[LDA] TiP (#194), (11-20) face, film thickness 8.6 Å (remark: doubtful: it includes the strain energy of another functional's geometry): surface energy per unit area = 2.13 J/m2
[SevenNet-l3i5 (machine-learned potential)] MgRuN2 (R3m), (11-20) surface, 4.9 Å film: surface energy per unit area = 0.67 J/m2
[PW91] Hg2PBr (#160), (11-20) face, film thickness 4.3 Å (remark: doubtful: it includes the strain energy of another functional's geometry): surface energy per unit area = 0.03 J/m2
[PBE] AgReO4 (#88), (001) face, film thickness 11.6 Å: surface energy per unit area = 0.15 J/m2
[SevenNet-l3i5 (machine-learned potential)] Mg2ZnO3 (#12), (010) face, film thickness 9.1 Å: surface energy per unit area = 1.72 J/m2
[r2SCAN] FeB-type HfSi (Pnma), (100) surface, 13.8 Å film (remark: doubtful: it includes the strain energy of another functional's geometry): surface energy per unit area = 2.58 J/m2
[r2SCAN] Heusler TiCo2Mn (#225), (110) face, film thickness 6.2 Å (remark: doubtful: it includes the strain energy of another functional's geometry): surface energy per unit area = 2.55 J/m2
[PBE] CsGeBr2Cl (#8), (010) face, film thickness 16.0 Å: surface energy per unit area = 0.06 J/m2
[r2SCAN] NaBiS2 (#166), (11-20) face, film thickness 4.0 Å (remark: doubtful: it includes the strain energy of another functional's geometry): surface energy per unit area = 0.31 J/m2
[PBEsol] In3GaAlAs5 (R3m), (11-20) surface, 4.2 Å film: surface energy per unit area = 0.48 J/m2
[PET-OMAD-S (machine-learned potential)] Ga3AlP3As (#160), (11-20) face, film thickness 5.8 Å: surface energy per unit area = 0.87 J/m2
[PBEsol] B2 NiAl (Pm-3m), (110) surface, 10.2 Å film (remark: doubtful: it includes the strain energy of another functional's geometry): surface energy per unit area = 1.84 J/m2
[SevenNet-0 (machine-learned potential)] V3Mn (Cmmm), (010) surface, 6.4 Å film: surface energy per unit area = 3.25 J/m2
[PET-OMAD-S (machine-learned potential)] TiWAsP (#44), (010) face, film thickness 6.6 Å: surface energy per unit area = 2.32 J/m2
[PBE] Cu (Fm-3m), (110) surface, 8.8 Å film (remark: doubtful: it includes the strain energy of another functional's geometry): surface energy per unit area = 1.50 J/m2 [experiment: Cu (Fm-3m): mean surface energy = 1.67 J/m² (near melting point)]
[EAM (force field)] W2Mo3 (Fmmm), (010) surface, 4.4 Å film: surface energy per unit area = 2.31 J/m2
[PBEsol] hexagonal close-packed Os, (10-10) face, film thickness 14.2 Å: surface energy per unit area = 3.89 J/m2
[PBEsol] ordered Cd0.5Zn0.5Se (#156), (11-20) face, film thickness 4.1 Å: surface energy per unit area = 0.27 J/m2
[MACE-MPA-0 (machine-learned potential)] Y4SeSTe4 (#44), (100) face, film thickness 6.7 Å: surface energy per unit area = 0.59 J/m2
[MACE-MPA-0 (machine-learned potential)] Ru2PtNi (#47), (110) face, film thickness 6.5 Å: surface energy per unit area = 1.92 J/m2
[PBE+D3(BJ)] ZnGa2S4 (I-42m), (101) surface, 18.6 Å film (remark: doubtful: it includes the strain energy of another functional's geometry): surface energy per unit area = 0.85 J/m2
[r2SCAN] LaNbO4 (I41/a), (001) surface, 8.8 Å film (remark: doubtful: it includes the strain energy of another functional's geometry): surface energy per unit area = 0.81 J/m2
[r2SCAN] Zr3Ru3VSi2 (#189), (10-10) face, film thickness 22.9 Å (remark: doubtful: it includes the strain energy of another functional's geometry): surface energy per unit area = 2.71 J/m2
[PBEsol] AlBN2 (R3m), (11-20) surface, 8.5 Å film: surface energy per unit area = 1.31 J/m2